cubic BP, substitutional Zn on the B site, sublattice concentration 1/27 | r²SCAN | cell length a 4.565 Å | avg. dopant–NN distance (4 neighbors) 2.173 Å | change in average atomic volume 2.168 %
ordered Si₀.₅Ge₀.₅ in #156, (112̄0) surface, 7.9 Å thick hydrogen-passivated film | DFT-LDA | ionization potential (IP) 4.67 eV
TaNbMo2Ir4Si4 in Pm | RPBE (remark: doubtful: it includes the strain energy of another functional's geometry) | heat of formation -0.63 eV per atom
Au1 Co1 Cu1 Pt1 in #25, (110) surface, thickness t = 4.4 Å | GGA-PBE | net magnetic moment μ 0.60 μ_B/atom
Hf1 O8 Si2 Sn1 in #119 | SevenNet-0 (machine-learned potential) | S-wave velocity of the polycrystalline material 3.894 km/s | θD^el 581.5 K
Au1 Ga1 Te2 in #160, (112̄0) surface, thickness t = 8.9 Å | GGA-PBEsol | ionization potential (IP) 4.90 eV
cubic CdS in #216 | WC | calculated direct band gap 1.002 eV [observed: band gap = 2.42 eV (sphalerite, 298 K)]
Ir2 La1 in #227, substitutional Ba on the La site, sublattice concentration 1/8 | GGA-PBEsol | density of states N(E) averaged over approximately EF ± 0.4 eV 0.688 states/eV per atom